Compound, System, Functional, Minimum Cu-Ru distance [Å], Bader charge on the copper solute [e], "Grain boundary expansion relative to the clean boundary, measured along the boundary normal [Å]"
Cu guest atoms at the symmetric (10-11)[1-210] tilt boundary of hcp Ru, "replacing Ru, 2.53 solute atoms per nm²", DFT (r2SCAN), 2.53, 0.03, -0.04